formula; space group; theory; CIELAB lightness L*; CIELAB a*; colour coordinate b*; CIE 1976 a,b chroma
Cu2RuSc4; R-3m; DFT (r2SCAN); 73; 0.00; -2; 2
Cu2CaBa; Amm2; DFT (r2SCAN); 81; 0.00; 15; 15
Ga3RuNi2; P4/mmm; DFT (r2SCAN); 75; -1; 8; 8
Cu2Sr2Si; C2/c; DFT (r2SCAN); 78; 0.00; 4; 4
Al2GaZn9; P4/mmm; DFT (r2SCAN); 91; 8; 0.00; 8
FeNb3; Pm-3n; DFT (r2SCAN); 86; 1; 4; 4
Zn2Pd4La3; C2/m; DFT (r2SCAN); 76; 3; 9; 9
InZrY2N; P4/mmm; DFT (r2SCAN); 77; -2; -1; 2
Ti5Si2Te2; Cmce; DFT (r2SCAN); 73; 2; 5; 5
Ag2PdLa; Cmcm; DFT (r2SCAN); 76; 4; 6; 7
SnCuLa; P6_3/mmc; DFT (r2SCAN); 70; 2; 2; 3
Bi4Pd3Sr2; I4/mmm; r²SCAN+rVV10; 75; 8; 17; 18
HfSiSe; P4/nmm; DFT (r2SCAN); 65; -1; -5; 5
Mo3W2V3; Immm; DFT (r2SCAN); 81; 1; 0.00; 1
NiTa4P; I422; DFT (r2SCAN); 76; 1; -1; 2
Ba2IrCuN; P4/mmm; r²SCAN+rVV10; 74; -1; 1; 2
AuAg2; Cmcm; DFT (r2SCAN); 94; -8; 23; 25
NiZr5; P4/mmm; DFT (r2SCAN); 81; 0.00; 4; 4
InAu2Ba4; Cmmm; DFT (r2SCAN); 71; 5; 7; 9
Ga4Au3PdLa2; P-4m2; DFT (r2SCAN); 81; -3; 11; 12
BaAlGeF; P4/nmm; DFT (r2SCAN); 65; 2; -13; 14
GaIrNiTi; I-4m2; DFT (r2SCAN); 79; -4; 2; 4
InMgSr2; Fm-3m; DFT (r2SCAN); 84; -5; -1; 5
YMgNiCu; F-43m; DFT (r2SCAN); 84; -10; 19; 22
Sr2Ru2Si2C; C2/m; DFT (r2SCAN); 71; 0.00; 1; 1
MoIr2Si; P4/mmm; DFT (r2SCAN); 78; 0.00; -4; 4
Tc2Zr; P6_3/mmc; DFT (r2SCAN); 83; 3; 2; 3
PtV2Ge; P4/mmm; DFT (r2SCAN); 77; -1; 3; 3
Ti2NiPdCu2In2; P-4m2; DFT (r2SCAN); 71; -2; 0.00; 2
AgCu7; C2/m; DFT (r2SCAN); 85; 1; 9; 9
Rh4Mg2La2B; I4/mmm; DFT (r2SCAN); 77; -1; 8; 8
PtPd6Ca2SrB2; R-3m; DFT (r2SCAN); 80; -3; 6; 7